Simulation summary

- Pt₂Si contact on O-terminated diamond (110): DFT-r2SCAN interface energy 0.75 J/m²
- Ni₄B₃ contact on AlP (001): DFT-r2SCAN interface energy 1.28 J/m²